FrNa5P2 in Immm, no. 71 by r2SCAN+rVV10 shifted to the HSE06 gap → n_a(589 nm) 2.93, refractive index at 589 nm for light polarized along b 2.58, refractive index along the c axis at 589 nm 3.22
DyCrTeO6 in P-31c, no. 163 by r2SCAN+U shifted to the HSE06 gap → RI at 589 nm (polarization ⊥ c) 2.00, refractive index along the c axis at 589 nm 1.91
N-phase NaNbO3 by r2SCAN shifted to the HSE06 gap → RI at 589 nm (polarization ⊥ c) 2.22, refractive index along the c axis at 589 nm 2.13
Tm(SeO3)F in P2_1/c, no. 14 by r2SCAN shifted to the HSE06 gap → n(589 nm) at 21° from c 1.80, refractive index at 589 nm for light polarized along b 1.88, 589 nm refractive index along an indicatrix axis inclined at 12° to a 1.96
Al2Sn2Se5 in C2/m, no. 12 by r2SCAN+rVV10 shifted to the HSE06 gap → n(589 nm) at 47° from c 2.86, 589 nm refractive index along an indicatrix axis inclined at 19° to a 3.87, refractive index at 589 nm for light polarized along b 4.04
AlSnTaO6 in P-31c, no. 163 by r2SCAN shifted to the HSE06 gap → RI at 589 nm (polarization ⊥ c) 2.08, refractive index along the c axis at 589 nm 2.01
RbAgScCl6 in C2 by r2SCAN+rVV10 shifted to the HSE06 gap → 589 nm refractive index along an indicatrix axis inclined at 38° to a 1.61, n(589 nm) at 42° from c 2.04, refractive index at 589 nm for light polarized along b 2.24
Na6PoO5 in I4mm, no. 107 by r2SCAN shifted to the HSE06 gap with spin–orbit coupling → RI at 589 nm (polarization ⊥ c) 2.07, refractive index along the c axis at 589 nm 2.12
Li2Cu2TeO6 in C2/m, no. 12 by r2SCAN shifted to the HSE06 gap → refractive index along the c axis at 589 nm 1.80, RI (589 nm, ⊥ bc plane) 1.91, refractive index at 589 nm for light polarized along b 2.13
Sb2Se3 in R-3c by r2SCAN+rVV10 shifted to the HSE06 gap → RI at 589 nm (polarization ⊥ c) 5.14, refractive index along the c axis at 589 nm 5.39 [measured: Sb2Se3 (Pnma): refractive index = 4.05 (at 1550 nm, crystalline state, ellipsometry); Sb2Se3 (amorphous): refractive index = 4.013 (at 633 nm, ellipsometry)]
Sr3In2O5F2 in I4/mmm by r2SCAN shifted to the HSE06 gap → RI at 589 nm (polarization ⊥ c) 1.82, refractive index along the c axis at 589 nm 1.79
TlCuPu2Se4 in Cmcm by r2SCAN+rVV10 shifted to the HSE06 gap → n_a(589 nm) 3.28, refractive index at 589 nm for light polarized along b 3.09, refractive index along the c axis at 589 nm 2.98
S5I2O18 in C2/c, no. 15 by r2SCAN+rVV10 shifted to the HSE06 gap → refractive index at 589 nm for light polarized along b 1.74, 589 nm refractive index along an indicatrix axis inclined at 41° to a 1.83, n(589 nm) at 27° from c 1.95
Ni2Co(PO4)2 in P21 by r2SCAN+U shifted to the HSE06 gap → 589 nm refractive index along an indicatrix axis inclined at 39° to a 1.74, n(589 nm) at 38° from c 1.79, refractive index at 589 nm for light polarized along b 1.80
RbClF2 in P6_3/mmc, no. 194 by r2SCAN shifted to the HSE06 gap → RI at 589 nm (polarization ⊥ c) 1.36, refractive index along the c axis at 589 nm 1.73
Li2AgBiCl6 in R3, no. 146 by r2SCAN shifted to the HSE06 gap → RI at 589 nm (polarization ⊥ c) 2.01, refractive index along the c axis at 589 nm 1.98
Rb2LiIrCl6 in P-3m1, no. 164 by r2SCAN+rVV10 shifted to the HSE06 gap → RI at 589 nm (polarization ⊥ c) 1.84, refractive index along the c axis at 589 nm 1.85
K2Bi2SeS3 in P1, no. 1 by r2SCAN+rVV10 shifted to the HSE06 gap → refractive index at 589 nm in a direction 18° from the b axis 2.64, n(589 nm) at 45° from c 3.04, 589 nm refractive index along an indicatrix axis inclined at 24° to a 3.61
TaO2I in Cmcm, no. 63 by r2SCAN+rVV10 shifted to the HSE06 gap → n_a(589 nm) 2.82, refractive index at 589 nm for light polarized along b 3.12, refractive index along the c axis at 589 nm 2.85
CdP6N12H4 in Cmce by r2SCAN shifted to the HSE06 gap → n_a(589 nm) 1.97, refractive index at 589 nm for light polarized along b 1.99, refractive index along the c axis at 589 nm 1.95
BaMn2O4(O2)2 in Fddd, no. 70 by r2SCAN shifted to the HSE06 gap → n_a(589 nm) 2.99, refractive index at 589 nm for light polarized along b 2.20, refractive index along the c axis at 589 nm 2.25
FeAs4 in C222_1, no. 20 by r2SCAN shifted to the HSE06 gap → n_a(589 nm) 5.24, refractive index at 589 nm for light polarized along b 5.45, refractive index along the c axis at 589 nm 5.74
SrCoPaO5 in C2/c by r2SCAN+U shifted to the HSE06 gap → n(589 nm) at 30° from c 2.00, refractive index at 589 nm for light polarized along b 2.08, 589 nm refractive index along an indicatrix axis inclined at 52° to a 2.09
Zn2MnSe3 in Cc, no. 9 by r2SCAN shifted to the HSE06 gap → 589 nm refractive index along an indicatrix axis inclined at 11° to a 2.60, refractive index at 589 nm in a direction 11° from the b axis 2.60, refractive index at 589 nm approximately along c* 2.61